Simulation summary

Formula	Symmetry	System	Functional	Remark	Smallest-magnitude principal value of the ²⁷Al hyperfine tensor [MHz]	Principal ²⁷Al hyperfine coupling of second-largest magnitude [MHz]	Largest-magnitude principal component of A(²⁷Al) [MHz]
α-Al₂O₃	-	C dopant on an Al site (CAl), charge 0, spin 1/2, about C3 symmetry, nucleus: Al with 6 O at 1.76 to 2.19 Å, 2.95 Å from the atom with the most spin, mean of 3 alike	HSE06 hybrid DFT	the isotropic part lacks core polarization	7.01	7.38	10.8
wurtzite AlN	P6₃mc	C interstitial (Cᵢ), charge +1, spin 1/2, about Cs symmetry, nucleus: Al with 4 N at 1.84 to 1.91 Å, 1.91 Å from the atom with the most spin	HSE06 hybrid DFT	the isotropic part lacks core polarization	-7.54	-9.81	-9.81